First-principles data

optB88-vdW on rev-vdW-DF2 geometries gives an ordered monolayer of the sulfonic acid C8H18O3S (R-SO3H → RSO3* + ½ H2, R = octyl) on clean Co(0001) (3.81 molecules per nm², 1 per cell) (remark: this kind of calculation missed its lab check; such changes were mostly too negative; noisy by about 0.05 eV) a WF shift vs. uncoated substrate of -0.48 eV.
optB88-vdW on rev-vdW-DF2 geometries gives an ordered monolayer of the phosphonic acid C4H11O3P (R-PO(OH)2 → RPO3H* + H*, R = butyl, H* on a surface anion) on bare α-Al2O3(0001) (2.56 molecules per nm², 1 per cell) (remark: this kind of calculation missed its lab check; such changes were mostly too negative; protons moved, so the layer isn't quite the equation's product; includes a rearrangement of the surface) a vacuum level shift ΔE_vac on coating, excluding band bending of -0.45 eV.
optB88-vdW on rev-vdW-DF2 geometries gives an ordered monolayer of the thiol C12H10S (R-SH → RS* + ½ H2, R = biphenyl-4-yl) on clean W(110) (4.72 molecules per nm², 2 per cell) (remark: this kind of calculation missed its lab check; such changes were mostly too negative; noisy by about 0.05 eV) a WF shift vs. uncoated substrate of -1.89 eV.
rev-vdW-DF2 predicts that an ordered monolayer of the phosphonic acid C6H6F9O3P (R-PO(OH)2 → RPO3H* + H*, R = 1H,1H,2H,2H-perfluorohexyl, H* on a surface anion) on clean monoclinic HfO2(-111) (3.44 molecules per nm², 3 per cell) (remark: this kind of calculation missed its lab check; such changes were mostly too negative) has a vacuum level shift ΔE_vac on coating, excluding band bending of 0.07 eV.
r2SCAN+rVV10 on rev-vdW-DF2 geometries gives an ordered monolayer of C6H6O (R-OH → RO* + ½ H2, R = phenyl) on clean Cu(111) (3.64 molecules per nm², 1 per cell) (remark: this kind of calculation missed its lab check; such changes were mostly too negative) a WF shift vs. uncoated substrate of -0.57 eV.
r2SCAN+rVV10 on rev-vdW-DF2 geometries predicts that an ordered monolayer of the amine C18H39N (R-NH2 → RNH2*, R = octadecyl) on clean Mo(110) (4.77 molecules per nm², 1 per cell) (remark: this kind of calculation missed its lab check; such changes were mostly too negative) has a WF shift vs. uncoated substrate of -2.91 eV.
rev-vdW-DF2 predicts that an ordered monolayer of the carboxylic acid C9H18O2 (R-COOH → RCOO* + ½ H2, R = octyl) on clean Ta(110) (3.72 molecules per nm², 2 per cell) (remark: this kind of calculation missed its lab check; such changes were mostly too negative; a carboxylate has bent over, and binds through its carbon too) has a WF shift vs. uncoated substrate of -1.34 eV.
optB88-vdW on rev-vdW-DF2 geometries gives an ordered monolayer of the thiol C4H10S (R-SH → RS* + H*, R = butyl, H* on a surface anion) on unmodified Cu2O (111) surface (4.84 molecules per nm², 3 per cell) (remark: this kind of calculation missed its lab check; such changes were mostly too negative; a non-stoichiometric surface may be more stable; the molecules pull a cation off the surface, and may etch it) a vacuum level shift ΔE_vac on coating, excluding band bending of -1.07 eV.
BEEF-vdW on rev-vdW-DF2 geometries gives an ordered monolayer of the alkene C8H7F9 (Si-H* + R-CH=CH2 → Si-CH2CH2R*, R = 1H,1H,2H,2H-perfluorohexyl) on Si(100)-(2×1):H with one H per dimer Si (2.26 molecules per nm², 2 per cell) (remark: this kind of calculation missed its lab check; such changes were mostly too negative) a vacuum level shift ΔE_vac on coating, excluding band bending of 0.44 eV.
BEEF-vdW on rev-vdW-DF2 geometries predicts that an ordered monolayer of the carboxylic acid C9H18O2 (R-COOH → RCOO* + ½ H2, R = octyl) on clean Ru(0001) (4.54 molecules per nm², 2 per cell) (remark: this kind of calculation missed its lab check; such changes were mostly too negative) has a WF shift vs. uncoated substrate of -1.33 eV.
rev-vdW-DF2 predicts that an ordered monolayer of the alkene C13H26 (Ge-H* + R-CH=CH2 → Ge-CH2CH2R*, R = undecyl) on Ge(100)-(2×1), with one H on each dimer atom (3.13 molecules per nm², 1 per cell) (remark: this kind of calculation missed its lab check; such changes were mostly too negative) has a vacuum level shift ΔE_vac on coating, excluding band bending of -0.59 eV.
r2SCAN+rVV10 on rev-vdW-DF2 geometries predicts that an ordered monolayer of the thiol C8H18S (R-SH → RS* + ½ H2, R = octyl) on clean Pt(111) (3.75 molecules per nm², 1 per cell) (remark: this kind of calculation missed its lab check; such changes were mostly too negative) has a WF shift vs. uncoated substrate of -2.08 eV.
optB88-vdW on rev-vdW-DF2 geometries gives an ordered monolayer of the thiol C18H38S (R-SH → RS* + ½ H2, R = octadecyl) on bare Ag(111) (4.63 molecules per nm², 1 per cell) (remark: this kind of calculation missed its lab check; without the metal adatoms that real thiolates bind; such changes were mostly too negative; noisy by about 0.05 eV) a WF shift vs. uncoated substrate of -0.54 eV.
r2SCAN+rVV10 on rev-vdW-DF2 geometries predicts that an ordered monolayer of the amine C6H7N (R-NH2 → RNH2*, R = phenyl) on bare monoclinic WO3(001) (1.84 molecules per nm², 1 per cell) (remark: this kind of calculation missed its lab check; such changes were mostly too negative) has a vacuum level shift ΔE_vac on coating, excluding band bending of -1.05 eV.
BEEF-vdW on rev-vdW-DF2 geometries predicts that an ordered monolayer of the silanetriol C2H8O3Si (O-H* + R-Si(OH)3 → O-Si(OH)2R* + H2O, R = ethyl) on β-Si3N4(0001) surface with 6.0 OH/nm² and 6.0 NH/nm² (4 molecules per nm², 2 per cell) (remark: this kind of calculation missed its lab check; such changes were mostly too negative; the silanes aren't cross-linked) has a vacuum level shift ΔE_vac on coating, excluding band bending of -1.64 eV.
r2SCAN+rVV10 on rev-vdW-DF2 geometries gives an ordered monolayer of the thiol C4H10S (R-SH → RS* + H*, R = butyl, H* on a surface anion) on clean anatase TiO2(101) surface (5.17 molecules per nm², 2 per cell) (remark: this kind of calculation missed its lab check; such changes were mostly too negative; protons moved, so the layer isn't quite the equation's product) a vacuum level shift ΔE_vac on coating, excluding band bending of -1.35 eV.
BEEF-vdW on rev-vdW-DF2 geometries gives an ordered monolayer of the silanetriol C6H8O3Si (O-H* + R-Si(OH)3 → O-Si(OH)2R* + H2O, R = phenyl) on silanol-terminated alpha-quartz SiO2(0001) (9.7 OH nm⁻², all geminal) (4.87 molecules per nm², 2 per cell) (remark: this kind of calculation missed its lab check; such changes were mostly too negative; the silanes aren't cross-linked; includes a rearrangement of the surface) a vacuum level shift ΔE_vac on coating, excluding band bending of -1.85 eV.
optB88-vdW on rev-vdW-DF2 geometries gives an ordered monolayer of the carboxylic acid C11H5F17O2 (R-COOH → RCOO* + H*, R = 1H,1H,2H,2H-perfluorodecyl, H* on a surface anion) on clean monoclinic ZrO2(-111) (3.38 molecules per nm², 3 per cell) (remark: this kind of calculation missed its lab check; such changes were mostly too negative) a vacuum level shift ΔE_vac on coating, excluding band bending of -0.16 eV.